Task: estimate the RPBE on r²SCAN geometries result for Re in solid solution in hexagonal Hf [P63/mmc, #194] (remark: the same calculation in r2SCAN missed its lab check on differences between solutes).
Answer: equilibrium activation energy of diffusion by vacancies, from its most stable site 3.00 eV

Task: estimate the optB86b-vdW on r²SCAN geometries result for Ir in solid solution in cubic Mo [Im-3m, #229] (remark: the same calculation in r2SCAN missed its lab check on differences between solutes).
Answer: equilibrium activation energy of diffusion by vacancies, from its most stable site 3.49 eV

Task: estimate the RPBE on r²SCAN geometries result for dissolved Hf in Ta [Im-3m] (remark: the same calculation in r2SCAN missed its lab check on differences between solutes).
Answer: equilibrium activation energy of diffusion by vacancies, from its most stable site 3.27 eV

Task: estimate the optB86b-vdW on r²SCAN geometries result for Sc in solid solution in hexagonal Os [P63/mmc, #194] (remark: the same calculation in r2SCAN missed its lab check on differences between solutes).
Answer: equilibrium activation energy of diffusion by vacancies, from its most stable site 5.98 eV

Q: What does optB86b-vdW on r²SCAN geometries give for Hf in solid solution in hexagonal Ti [P63/mmc, #194] (remark: the same calculation in r2SCAN missed its lab check on differences between solutes; this route is in doubt)?
A: The equilibrium activation energy of diffusion by vacancies, from its most stable site is 2.61 eV.

Q: What does optB86b-vdW on r²SCAN geometries give for dissolved Ir in Zr [P63/mmc] (remark: the same calculation in r2SCAN missed its lab check on differences between solutes)?
A: The equilibrium activation energy of diffusion by vacancies, from its most stable site is 2.89 eV.

Task: estimate the RPBE on r²SCAN geometries result for dissolved Os in Ru [P63/mmc] (remark: the same calculation in r2SCAN missed its lab check on differences between solutes).
Answer: equilibrium activation energy of diffusion by vacancies, from its most stable site 5.11 eV